DFT results

With RPBE at r²SCAN's lattice, we obtain for Al(Zn)–P(Te) in cubic zinc telluride (charge 0, C3v symmetry) (remark: the defect has a further local mode, which wasn't calculated; further local modes may be missing) a bond length Al-P (at the defect, 64-site cell, one k-point) of 2.343 Å.